Calculated properties

Mo₄N₃ [Imm2, no. 44] was studied in DFT (r2SCAN), where its bulk modulus equals 356 GPa.
inverse spinel copper(II) gallate [Imma, no. 74] was studied in r2SCAN+U, where its bulk modulus equals 201 GPa.
Within DFT (r2SCAN), HfRh₃ [Pm3̄m, no. 221] is found to have a bulk modulus of 240 GPa.
Au₂BaBi₂Sr [P3̄m1, no. 164] was studied in r2SCAN+rVV10, where its bulk modulus equals 48 GPa.
Within r2SCAN+rVV10, MgPdZn₂ [I4/mmm, no. 139] is found to have a bulk modulus of 111 GPa.
In24ReAs7Se24 [P1] was studied in r2SCAN+rVV10, where its bulk modulus equals 36 GPa.
Ag₄Cu₄Sr₃ [Immm, no. 71] was studied in DFT (r2SCAN), where its bulk modulus equals 54 GPa.
AlCo₂Lu₂ [Immm, no. 71] was studied in DFT (r2SCAN), where its bulk modulus equals 97 GPa.